DFT results

DFT-r2SCAN gives an extra Cd atom in amorphous Si3N4 (charge +2, mean over cells' lowest sites) (remark: this method missed its lab check; a learned potential made the glass; the guest binds to a flaw of the glass in some cells) a distance from Cd to its nearest atom of 2.12 Å.